Simulation summary

| compound | space group | system | theory | mean Bader charge on 2 Zr atoms at 2.5 Å from the defect centre [e] | Zr Bader charge (one atom, 2.7 Å from the defect center) [e] | O Bader charge (one atom, 2.7 Å from the defect center) [e] | Bader charge on a single O atom at 2.8 Å from the defect centre, the lower of 2 distinct values there [e] | net Bader charge of one oxygen atom located 2.8 Å from the center of the defect, for the higher-valued of 2 kinds of site there [e] | mean Bader charge on 3 O atoms at 2.9 Å from the defect centre [e] |
|---|---|---|---|---|---|---|---|---|---|
| monoclinic zirconium dioxide | P2₁/c, No. 14 | Se atom occupying an O lattice site (Se_O), 0 charge state, on the oxygen site with 3 zirconium neighbors between 2.05 and 2.16 Å | DFT-r2SCAN | 2.52 | 2.57 | -1.30 | -1.36 | -1.30 | -1.34 |